Relaxed structures from a DFT study of a Si vacancy near the interface of Al2O3 on Si(001)

They can include metastable forms and reference structures, such as a clean host or a free molecule. Learned potentials proposed many of the starting structures, and made any amorphous part.

A periodic cell (Al54H4O93Si103, charge +1, net moment 1 μB), relaxed in HSE06:
254
Lattice="10.8885 0 0 0 10.8885 0 0.0498 0.3116 31.9149" pbc="T T T"
O 9.732 1.744 0.022
O 1.423 4.275 0.098
O 4.013 7.143 0.135
Si 5.114 5.995 0.521
Si 8.357 2.623 0.582
Si 0.212 5.312 0.558
Si 6.025 10.477 0.562
Si 10.683 0.534 0.734
Si 2.554 3.242 0.723
Si 3.018 8.3 0.725
Si 7.807 8.928 0.871
Si 1.332 7.027 1.808
Si 6.879 1.405 1.933
Si 9.548 4.175 1.944
Si 6.822 7.04 1.853
Si 1.433 1.606 2.005
Si 4.098 4.418 1.966
Si 4.304 9.714 2.007
Si 9.47 9.986 2.191
Si 5.468 2.898 3.133
Si 2.856 0.198 3.236
Si 8.186 5.624 3.176
Si 10.884 8.377 3.211
Si 2.693 5.727 3.292
Si 0.028 2.893 3.376
Si 5.564 8.334 3.38
Si 8.191 0.513 3.713
Si 6.858 4.192 4.511
Si 1.464 9.669 4.523
Si 4.161 1.566 4.606
Si 1.402 4.292 4.638
Si 4.132 6.985 4.65
Si 9.545 6.976 4.574
Si 6.878 9.724 4.74
Si 8.202 2.583 5.664
Si 2.782 2.91 5.948
Si 5.508 5.55 5.94
Si 5.428 0.145 6.016
Si 10.882 5.593 5.956
Si 2.753 8.309 6.011
Si 8.218 8.293 5.999
Si 0.23 10.889 6.079
Si 9.532 4.061 7.148
Si 1.435 1.546 7.326
Si 6.857 1.488 7.292
Si 4.141 4.238 7.316
Si 1.373 6.938 7.329
Si 6.846 6.908 7.319
Si 9.567 9.673 7.326
Si 4.092 9.657 7.364
Si 8.211 5.477 8.59
Si 2.744 0.113 8.712
Si 8.22 0.149 8.683
Si 10.894 2.849 8.656
Si 5.503 2.88 8.651
Si 2.774 5.585 8.671
Si 0.064 8.315 8.694
Si 5.487 8.282 8.685
Si 4.134 1.507 9.996
Si 1.392 4.218 9.997
Si 6.853 4.212 10.034
Si 9.549 6.915 9.963
Si 6.867 9.648 10.023
Si 9.566 1.494 10.074
Si 4.128 6.931 10.058
Si 1.377 9.669 10.092
Si 5.521 0.163 11.339
Si 2.744 2.835 11.349
Si 0.044 5.604 11.332
Si 8.174 2.849 11.42
Si 5.537 5.596 11.415
Si 2.759 8.285 11.411
Si 8.213 8.27 11.386
Si 0.017 0.129 11.468
Si 4.158 4.162 12.665
Si 9.54 4.284 12.681
Si 4.184 9.68 12.656
Si 1.408 1.508 12.787
Si 6.825 1.473 12.813
Si 1.374 6.919 12.758
Si 6.903 6.947 12.83
Si 9.514 9.645 12.817
Si 10.843 2.932 14.031
Si 2.82 5.505 13.984
Si 2.859 10.986 14.044
Si 5.445 2.852 14.147
Si 10.877 8.259 14.147
Si 5.532 8.409 14.08
Si 8.278 5.56 14.206
Si 8.145 11.012 14.24
Si 4.154 6.955 15.238
Si 1.435 4.179 15.343
Si 1.443 9.66 15.34
Si 4.098 1.467 15.545
Si 9.495 1.64 15.486
Si 6.833 4.184 15.511
Si 9.597 6.931 15.669
Si 6.767 9.676 15.696
Si 0.46 0.59 16.38
Si 2.147 2.272 16.552
Si 5.698 5.893 16.628
Si 2.677 8.123 16.596
Si 0.517 5.793 16.747
Si 7.954 2.714 17.025
Si 7.976 8.098 17.011
Si 5.598 0.428 17.08
O 1.568 7.009 17.111
O 6.852 6.908 17.249
O 6.972 1.37 17.486
H 0.141 0.297 17.805
H 4.924 5.336 17.753
O 3.591 8.691 17.782
O 2.166 2.347 18.21
O 0.443 5.037 18.195
O 8.283 3.34 18.449
O 8.518 8.751 18.375
O 5.197 0.375 18.709
Al 1.052 3.62 19.25
Al 1.61 0.848 19.288
O 1.48 10.03 19.279
Al 7.028 0.881 19.403
Al 3.731 8.252 19.446
O 8.784 0.599 19.598
O 2.486 4.654 19.616
O 5.429 7.597 19.615
O 0.342 2.041 19.684
O 5.39 4.699 19.827
Al 1.154 6.037 19.761
O 7.911 5.598 19.862
Al 8.645 9.622 19.924
O 2.24 7.468 19.986
Al 7.644 3.762 20.137
Al 6.25 6.137 20.064
O 10.685 7.196 20.096
O 6.581 2.292 20.301
O 6.907 10.154 20.292
Al 4.445 0.209 20.403
Al 0.851 8.775 20.355
O 2.901 1.054 20.496
Al 9.831 1.584 20.631
Al 3.893 4.419 20.595
O 0.257 4.668 20.567
Al 9.116 6.618 20.705
O 4.284 9.402 20.673
O 10.163 9.615 20.81
Al 6.021 8.717 20.96
O 8.073 8.097 21.079
O 9.065 3.114 21.154
O 4.136 3.024 21.642
O 6.112 6.595 21.805
O 5.236 0.724 21.91
O 10.612 0.915 22.046
O 3.408 5.486 22.026
Al 2.813 1.895 22.058
Al 5.856 2.492 22.061
O 6.931 4.044 22.056
Al 10.439 4.431 22.147
O 1.372 9.188 22.116
O 9.083 5.68 22.232
O 1.535 3.11 22.389
Al 10.641 10.02 22.522
O 6.214 9.132 22.727
Al 4.658 6.457 22.768
O 7.363 1.662 22.908
Al 8.201 8.435 22.884
Al 6.664 10.924 22.913
Al 8.326 3.112 22.965
Al 2.175 4.636 22.997
O 0.72 5.597 23.056
Al 7.223 5.564 23.104
O 9.99 8.293 23.186
O 2.167 0.877 23.324
O 3.984 7.958 23.266
O 8.342 10.204 23.265
O 10.072 3.158 23.432
Al 2.423 8.752 23.416
Al 0.429 1.797 23.506
O 5.292 2.726 23.982
O 5.488 5.56 24.003
Al 10.904 6.983 23.951
O 7.652 7.144 23.961
O 7.967 4.345 24.309
Al 4.976 9.171 24.28
O 10.748 10.807 24.251
O 2.982 4.149 24.47
O 5.722 10.82 24.493
O 1.464 7.827 24.586
Al 4.754 4.197 24.723
O 3.191 9.743 24.726
Al 9.134 10.463 24.846
Al 2.138 0.427 25.079
Al 5.077 1.414 25.096
O 1.045 2.045 25.294
O 10.279 6.139 25.369
Al 8.881 5.062 25.593
Al 7.397 7.677 25.647
O 3.444 1.554 25.679
O 5.711 8.299 25.659
O 8.564 9.029 25.715
Al 2.339 3.119 25.858
O 8.541 0.576 26.206
Al 2.002 8.434 26.206
O 7.74 6.103 26.446
O 4.514 4.332 26.502
O 1.446 10.219 26.455
O 5.864 1.984 26.59
O 1.859 4.864 26.667
O 9.868 4.225 26.826
O 3.473 7.437 26.772
Al 0.277 5.747 26.941
Al 3.433 5.703 27.081
Al 7.35 1.35 27.201
O 0.804 7.519 27.205
Al 5.203 8.12 27.439
Al 8.235 9.748 27.37
O 2.782 2.848 27.727
Al 4.742 2.854 27.71
O 7.248 8.286 27.688
Al 0.409 10.866 27.748
Al 9.659 2.981 28.002
O 9.946 9.724 27.969
O 7.953 2.639 28.189
Al 7.622 6.587 28.169
O 10.612 1.527 28.338
O 5.657 6.53 28.25
O 7.067 10.877 28.254
O 4.716 9.409 28.448
Al 10.646 8.137 28.504
O 9.432 6.9 28.565
O 0.497 5.237 28.713
O 4.444 1.341 28.837
Al 1.908 4.204 28.76
O 3.335 5.266 28.852
Al 2.714 1.541 28.972
O 5.613 3.77 28.991
O 1.771 10.96 28.972
Al 5.482 10.747 29.176
O 7.96 5.223 29.294
Al 5.015 5.399 29.42
Al 7.301 3.633 29.55
Al 9.803 5.412 29.635
O 9.879 3.508 29.694
O 1.644 2.726 29.861
O 0.54 8.6 29.923
Al 10.865 2.094 30.164
Al 1.36 9.969 30.409
O 5.779 10.935 30.9
O 5.53 5.628 31.034
O 0.358 0.463 31.091
O 7.521 3.197 31.197
O 10.231 5.979 31.221
H 3.366 2.887 31.55
H 8.513 8.961 31.474
O 2.59 9.67 31.533

A periodic cell (Al54H4O93Si103, charge +2), relaxed in HSE06:
254
Lattice="10.8885 0 0 0 10.8885 0 0.0498 0.3116 31.9149" pbc="T T T"
H 2.878 2.088 0.021
O 3.888 7.075 0.146
O 9.445 1.591 0.208
O 1.241 4.073 0.214
Si 4.96 5.896 0.523
Si 5.851 10.392 0.511
Si 8.18 2.579 0.62
Si 0.086 5.182 0.639
Si 10.548 0.511 0.734
Si 7.606 8.745 0.7
Si 2.883 8.214 0.756
Si 2.278 3.048 0.986
Si 1.257 6.886 1.849
Si 6.62 1.372 1.862
Si 6.652 6.957 1.854
Si 9.482 9.624 1.862
Si 9.378 4.099 2.026
Si 3.968 4.292 1.983
Si 4.144 9.673 2.018
Si 1.045 1.548 2.337
Si 7.887 10.779 3.094
Si 5.367 2.851 3.224
Si 8.068 5.626 3.186
Si 10.832 8.252 3.222
Si 2.709 0.166 3.294
Si 2.582 5.595 3.34
Si 5.418 8.276 3.369
Si 10.419 2.81 3.756
Si 6.81 4.194 4.547
Si 4.051 1.526 4.65
Si 9.47 6.926 4.601
Si 1.371 9.604 4.557
Si 1.233 4.204 4.713
Si 4.018 6.914 4.674
Si 6.781 9.601 4.756
Si 8.415 2.874 5.734
Si 5.457 0.189 5.999
Si 2.703 2.887 5.998
Si 5.457 5.546 5.968
Si 10.874 5.654 6.027
Si 2.734 8.321 6.038
Si 8.19 8.264 6.029
Si 0.195 10.858 6.129
Si 6.978 1.533 7.207
Si 4.103 4.225 7.332
Si 9.55 4.227 7.317
Si 1.388 1.526 7.379
Si 6.799 6.911 7.352
Si 1.387 6.97 7.38
Si 4.109 9.691 7.357
Si 9.531 9.66 7.357
Si 5.549 2.881 8.604
Si 2.753 0.122 8.731
Si 8.218 0.171 8.695
Si 10.885 2.871 8.716
Si 2.768 5.585 8.706
Si 8.178 5.566 8.695
Si 0.06 8.336 8.731
Si 5.464 8.305 8.705
Si 4.165 1.525 9.979
Si 1.395 4.229 10.039
Si 9.545 6.971 10.028
Si 6.855 9.674 10.032
Si 9.555 1.507 10.105
Si 6.835 4.22 10.057
Si 4.119 6.942 10.079
Si 1.382 9.687 10.115
Si 5.517 0.182 11.353
Si 2.774 2.848 11.354
Si 8.161 2.862 11.443
Si 0.04 5.621 11.362
Si 5.53 5.61 11.436
Si 2.754 8.293 11.434
Si 8.208 8.321 11.423
Si 0.022 0.148 11.488
Si 4.162 4.176 12.685
Si 9.534 4.298 12.697
Si 4.183 9.693 12.664
Si 1.427 1.523 12.791
Si 6.821 1.485 12.832
Si 1.372 6.933 12.783
Si 6.906 6.965 12.841
Si 9.52 9.675 12.846
Si 10.857 2.947 14.032
Si 2.821 5.517 13.999
Si 5.535 8.426 14.088
Si 2.864 10.996 14.056
Si 5.447 2.866 14.162
Si 8.278 5.577 14.22
Si 10.877 8.275 14.166
Si 8.15 0.145 14.258
Si 4.157 6.971 15.24
Si 1.443 4.189 15.352
Si 1.445 9.675 15.353
Si 9.507 1.659 15.487
Si 6.835 4.198 15.52
Si 4.108 1.474 15.552
Si 9.604 6.939 15.681
Si 6.777 9.686 15.701
Si 0.462 0.603 16.392
Si 2.158 2.278 16.554
Si 5.698 5.908 16.631
Si 2.684 8.137 16.602
Si 0.528 5.802 16.756
Si 7.969 2.73 17.023
Si 7.984 8.105 17.017
Si 5.62 0.439 17.082
O 1.577 7.021 17.117
O 6.861 6.914 17.25
O 6.994 1.383 17.478
H 0.136 0.308 17.814
H 4.914 5.36 17.753
O 3.614 8.705 17.774
O 2.198 2.352 18.208
O 0.462 5.039 18.198
O 8.31 3.354 18.442
O 8.532 8.764 18.374
O 5.232 0.373 18.709
Al 1.093 3.625 19.248
Al 1.645 0.852 19.287
O 1.514 10.034 19.261
Al 7.061 0.887 19.399
Al 3.768 8.263 19.436
O 8.817 0.608 19.587
O 2.532 4.666 19.583
O 5.469 7.614 19.583
O 0.38 2.048 19.684
O 5.442 4.706 19.805
O 7.952 5.615 19.841
Al 1.197 6.045 19.75
Al 8.678 9.635 19.922
Al 6.291 6.154 20.026
O 2.28 7.475 19.976
Al 7.67 3.779 20.127
O 10.724 7.201 20.079
O 6.616 2.3 20.292
Al 0.889 8.779 20.339
O 6.94 10.169 20.305
Al 4.483 0.204 20.4
O 2.942 1.052 20.483
Al 9.862 1.595 20.622
Al 3.937 4.427 20.565
O 0.321 4.674 20.575
Al 9.152 6.635 20.685
O 4.323 9.398 20.675
O 10.203 9.624 20.796
Al 6.062 8.709 20.955
O 9.101 3.13 21.139
O 8.114 8.111 21.066
O 4.176 3.034 21.611
O 6.148 6.624 21.769
O 5.265 0.734 21.906
O 10.638 0.922 22.04
Al 2.868 1.897 22.04
Al 5.893 2.502 22.041
O 6.97 4.058 22.037
O 3.446 5.491 22
Al 10.466 4.451 22.136
O 1.411 9.187 22.101
O 9.116 5.695 22.213
O 1.589 3.106 22.389
Al 10.684 10.024 22.508
Al 4.696 6.468 22.733
O 6.257 9.136 22.721
O 7.399 1.672 22.893
Al 8.365 3.12 22.948
Al 8.245 8.444 22.87
Al 6.709 10.929 22.887
Al 2.21 4.647 22.972
O 0.754 5.604 23.053
Al 7.267 5.577 23.078
O 10.032 8.298 23.173
O 8.391 10.215 23.241
O 2.207 0.869 23.291
O 4.022 7.96 23.25
O 10.112 3.171 23.416
Al 2.463 8.753 23.398
Al 0.479 1.815 23.472
O 5.323 2.743 23.943
Al 0.056 6.994 23.943
O 7.698 7.148 23.943
O 5.534 5.576 23.965
O 10.804 10.794 24.244
O 8.006 4.356 24.292
Al 5.022 9.175 24.257
O 3.019 4.181 24.46
O 5.775 10.823 24.477
O 1.504 7.835 24.581
Al 4.799 4.217 24.682
O 3.236 9.745 24.704
Al 9.181 10.469 24.82
Al 2.184 0.422 25.038
Al 5.128 1.424 25.05
O 1.086 2.041 25.262
O 10.316 6.159 25.369
O 3.493 1.554 25.625
Al 8.916 5.077 25.576
Al 7.444 7.683 25.624
O 5.759 8.3 25.638
O 8.607 9.035 25.688
Al 2.383 3.105 25.805
O 8.582 0.579 26.188
Al 2.051 8.444 26.193
O 7.782 6.117 26.439
O 5.925 2.017 26.534
O 4.58 4.373 26.461
O 1.521 10.23 26.452
O 1.879 4.869 26.676
O 3.521 7.442 26.734
O 9.888 4.252 26.832
Al 0.295 5.775 26.946
Al 3.47 5.715 27.017
Al 7.389 1.36 27.171
O 0.847 7.543 27.223
Al 8.273 9.767 27.33
Al 5.252 8.122 27.407
O 2.858 2.858 27.645
Al 4.804 2.889 27.642
O 7.3 8.304 27.673
Al 0.46 10.882 27.7
O 9.986 9.76 27.928
Al 9.683 3.004 27.999
O 10.713 1.578 28.245
O 7.992 2.625 28.198
Al 7.669 6.6 28.162
O 7.095 10.886 28.224
O 5.726 6.559 28.269
O 4.722 9.414 28.387
Al 10.664 8.174 28.5
O 9.472 6.915 28.589
Al 1.965 4.24 28.65
O 0.521 5.237 28.719
O 4.519 1.356 28.764
O 3.375 5.304 28.789
Al 2.803 1.562 28.895
O 5.64 3.792 28.948
O 1.788 11.02 28.994
Al 5.501 10.743 29.101
O 8.017 5.2 29.27
Al 5.034 5.414 29.387
Al 7.309 3.632 29.532
Al 9.839 5.404 29.647
O 9.951 3.456 29.724
O 1.796 2.784 29.793
O 0.473 8.699 29.945
Al 0.171 2.11 30.005
Al 1.331 10.045 30.429
O 5.669 10.879 30.853
O 5.445 5.583 31.039
O 0.385 0.631 31.108
O 7.451 3.231 31.192
H 8.126 8.774 31.226
O 10.181 5.917 31.274
O 2.466 9.64 31.616

A periodic cell (Al54H4O93Si103, charge -1, net moment 1 μB), relaxed in HSE06:
254
Lattice="10.8885 0 0 0 10.8885 0 0.0498 0.3116 31.9149" pbc="T T T"
O 9.688 1.69 0.008
H 2.881 2.087 0.057
O 3.968 7.034 0.141
O 1.297 4.1 0.203
Si 5.953 10.426 0.516
Si 8.295 2.557 0.611
Si 5.04 5.865 0.551
Si 0.142 5.22 0.651
Si 2.986 8.203 0.739
Si 7.666 8.761 0.662
Si 10.602 0.468 0.796
Si 2.296 3.059 1.029
Si 1.327 6.923 1.841
Si 6.714 6.982 1.839
Si 6.876 1.251 1.92
Si 9.384 9.715 1.944
Si 9.458 4.117 2.019
Si 4.041 4.264 1.991
Si 4.223 9.693 1.995
Si 1.058 1.568 2.398
Si 5.512 2.806 3.146
Si 8.131 5.649 3.16
Si 10.877 8.321 3.166
Si 2.758 0.159 3.288
Si 2.669 5.621 3.326
Si 5.484 8.293 3.368
Si 8.337 0.271 3.524
Si 10.445 2.861 3.816
Si 6.893 4.185 4.507
Si 4.145 1.532 4.602
Si 9.541 6.965 4.568
Si 1.403 9.621 4.572
Si 6.903 9.666 4.618
Si 1.313 4.248 4.673
Si 4.106 6.915 4.655
Si 8.566 2.877 5.608
Si 0.04 0.127 5.881
Si 5.549 0.169 5.936
Si 5.53 5.529 5.93
Si 2.761 2.886 5.951
Si 0.061 5.688 5.999
Si 2.793 8.325 5.982
Si 8.226 8.308 5.979
Si 7.079 1.544 7.116
Si 1.401 1.48 7.268
Si 4.168 4.209 7.294
Si 9.599 4.248 7.262
Si 6.866 6.921 7.303
Si 4.167 9.707 7.306
Si 9.634 9.668 7.288
Si 1.454 6.995 7.359
Si 5.632 2.869 8.545
Si 8.29 0.163 8.617
Si 0.068 2.874 8.63
Si 2.789 0.155 8.655
Si 2.831 5.586 8.662
Si 8.247 5.583 8.655
Si 5.518 8.314 8.652
Si 0.096 8.354 8.687
Si 4.225 1.521 9.925
Si 9.614 1.518 10.036
Si 1.45 4.223 9.988
Si 6.895 4.227 10.008
Si 4.177 6.951 10.038
Si 9.613 6.978 9.999
Si 6.918 9.684 9.977
Si 1.44 9.701 10.062
Si 5.573 0.184 11.308
Si 2.832 2.849 11.308
Si 0.094 5.614 11.324
Si 0.074 0.162 11.436
Si 8.222 2.865 11.393
Si 5.583 5.613 11.393
Si 2.801 8.307 11.387
Si 8.261 8.331 11.382
Si 4.233 9.701 12.63
Si 4.207 4.187 12.652
Si 9.587 4.297 12.665
Si 1.422 6.939 12.743
Si 1.472 1.535 12.754
Si 6.872 1.493 12.791
Si 6.952 6.975 12.804
Si 9.566 9.693 12.806
Si 10.896 2.95 14.011
Si 2.864 5.527 13.973
Si 2.908 11.006 14.022
Si 5.495 2.874 14.128
Si 0.031 8.285 14.126
Si 5.574 8.428 14.06
Si 8.192 0.158 14.232
Si 8.324 5.584 14.184
Si 4.199 6.976 15.23
Si 1.476 4.204 15.332
Si 1.49 9.678 15.319
Si 4.14 1.493 15.528
Si 9.544 1.666 15.481
Si 6.881 4.207 15.497
Si 9.637 6.959 15.652
Si 6.81 9.697 15.678
Si 0.515 0.613 16.361
Si 2.19 2.3 16.538
Si 5.744 5.913 16.614
Si 2.713 8.139 16.582
Si 0.551 5.816 16.731
Si 7.995 2.737 17.016
Si 8.012 8.12 17
Si 5.633 0.449 17.059
O 1.608 7.024 17.116
O 6.889 6.931 17.257
O 7.005 1.393 17.485
H 4.974 5.356 17.743
H 0.211 0.326 17.795
O 3.604 8.715 17.787
O 2.183 2.372 18.206
O 0.461 5.064 18.19
O 8.543 8.767 18.378
O 8.31 3.351 18.456
O 5.224 0.401 18.7
Al 1.069 3.638 19.232
Al 1.618 0.866 19.264
O 1.489 10.045 19.3
Al 7.043 0.902 19.385
Al 3.733 8.272 19.444
O 8.798 0.614 19.6
O 2.498 4.675 19.613
O 5.431 7.609 19.626
O 0.356 2.062 19.68
Al 1.159 6.055 19.746
O 5.398 4.71 19.831
O 7.918 5.612 19.865
Al 8.655 9.639 19.921
O 2.246 7.484 19.994
Al 7.661 3.774 20.129
Al 6.256 6.149 20.065
O 10.691 7.21 20.1
O 6.597 2.307 20.301
O 6.92 10.173 20.29
Al 4.459 0.234 20.383
Al 0.858 8.788 20.364
O 2.911 1.072 20.482
Al 9.847 1.602 20.626
Al 3.9 4.433 20.594
O 0.268 4.684 20.562
Al 9.121 6.635 20.706
O 4.295 9.428 20.663
O 10.165 9.623 20.817
Al 6.028 8.74 20.953
O 8.074 8.108 21.083
O 9.079 3.13 21.155
O 4.141 3.036 21.637
O 6.118 6.596 21.811
O 5.245 0.74 21.899
O 10.622 0.927 22.042
O 3.411 5.498 22.026
Al 2.817 1.905 22.05
Al 5.864 2.505 22.057
O 6.941 4.053 22.06
Al 10.442 4.441 22.138
O 1.371 9.199 22.128
O 9.089 5.691 22.232
O 1.537 3.12 22.374
Al 10.637 10.031 22.527
O 6.212 9.144 22.724
Al 4.661 6.469 22.77
O 7.369 1.673 22.908
Al 8.201 8.443 22.892
Al 6.667 10.936 22.906
Al 8.333 3.123 22.969
Al 2.173 4.646 22.988
O 0.719 5.607 23.061
Al 7.226 5.572 23.109
O 9.99 8.297 23.193
O 8.348 10.217 23.25
O 2.176 0.893 23.327
O 3.977 7.968 23.265
O 10.079 3.168 23.429
Al 2.416 8.764 23.431
Al 0.438 1.808 23.505
O 5.292 2.734 23.973
O 5.486 5.564 24.003
Al 10.899 6.986 23.968
O 7.65 7.15 23.965
O 10.742 10.821 24.247
O 7.974 4.351 24.314
Al 4.972 9.183 24.279
O 2.979 4.146 24.451
O 5.721 10.832 24.486
O 1.454 7.844 24.601
Al 4.744 4.201 24.717
O 3.193 9.763 24.725
Al 9.125 10.489 24.842
Al 2.144 0.45 25.095
Al 5.082 1.428 25.097
O 1.05 2.06 25.285
O 10.265 6.145 25.382
Al 8.879 5.053 25.617
O 5.7 8.289 25.642
O 3.451 1.577 25.69
Al 7.392 7.679 25.658
O 8.534 9.053 25.689
Al 2.323 3.153 25.867
O 8.524 0.609 26.183
Al 1.985 8.448 26.231
O 4.485 4.342 26.49
O 7.73 6.098 26.453
O 1.444 10.239 26.472
O 5.876 2.021 26.574
O 1.837 4.901 26.61
O 9.865 4.217 26.849
O 3.458 7.437 26.763
Al 0.266 5.755 26.962
Al 3.394 5.705 27.072
Al 7.352 1.379 27.206
O 0.785 7.536 27.222
Al 8.208 9.765 27.35
Al 5.186 8.113 27.42
O 2.741 2.882 27.729
Al 4.723 2.862 27.693
O 7.248 8.283 27.659
Al 0.411 10.865 27.801
O 9.916 9.739 27.92
Al 9.673 2.982 28.056
O 7.961 2.644 28.217
Al 7.615 6.586 28.182
O 7.04 10.885 28.221
O 5.654 6.546 28.264
O 10.62 1.527 28.391
O 4.688 9.433 28.366
Al 10.605 8.164 28.505
O 9.425 6.897 28.574
O 0.503 5.252 28.721
O 4.423 1.359 28.785
Al 1.901 4.212 28.832
O 3.319 5.284 28.841
Al 2.697 1.564 28.983
O 5.6 3.781 28.958
O 1.787 10.969 28.995
Al 5.441 10.752 29.141
O 7.956 5.221 29.301
Al 4.999 5.403 29.422
Al 7.274 3.64 29.572
O 9.908 3.528 29.727
Al 9.803 5.415 29.679
O 1.667 2.748 29.893
O 0.452 8.712 29.907
Al 10.879 2.128 30.279
Al 1.364 10 30.457
O 5.673 10.919 30.85
O 5.493 5.545 31.04
O 0.48 0.533 31.183
O 7.51 3.183 31.194
H 8.135 8.698 31.19
O 10.243 5.949 31.261
O 2.606 9.531 31.485
